At the RPBE level, a neutral Nb-on-Y antisite (site 2 of 2) in Y2TaNbO8 [C2] (24-atom cell, from the pure elements) (remark: doubtful: it includes the strain energy of another functional's geometry) shows an E_form of 5.4 eV.

According to rev-vdW-DF2, N substituting for S (next to 3 Cr) in WCrS2Se2 [P3m1] (1 in 8) (remark: doubtful) has a M_tot per cell of 0.124 Bohr magnetons and a largest local magnetic moment (spin contribution) of 0.133 Bohr magnetons.

According to PBE, monoclinic ordered Cd0.375Mg0.5Zn0.125S0.625Se0.375 [Cm, #8] has a heat of formation of -1.0 eV atom⁻¹.

According to PBEsol, the (001) surface of tetragonal BaO2 [I4/mmm] (10.3 Å film) has an ionization potential of 4.4 eV.

At the HSE06 level, a sheet of tetragonal PbZnO2 [P4mm, #99] (1-layer slab) shows a calculated electronic band gap of 2.9 eV.

Experiment gives MnO2 (β, P42/mnm) a work function of 5.38 eV (pyrolytic, high vacuum after heat treatment). According to PBE+U, ramsdellite MnO2(100) (d_slab = 13.6 Å) (remark: not the ground state) has a WF of 7.1 eV.

At the LDA level, orthorhombic ordered NbAs0.5P0.5(010) [Imm2, #44] (d_slab = 6.8 Å) (remark: doubtful: it includes the strain energy of another functional's geometry) shows an E_surf of 2.8 J m-2.

Experiment gives MnTe2 (Pa-3) an ordered moment of 5 μB (pyrite, for Mn). According to PBE, cubic MnTe2 [Pa-3, #205] has a density of states within about 0.4 eV of the Fermi energy of 0.720 states/eV per atom, a spin polarisation in the vicinity of the Fermi level of -20.67 % and a largest local magnetic moment (spin contribution) of 3.441 Bohr magnetons.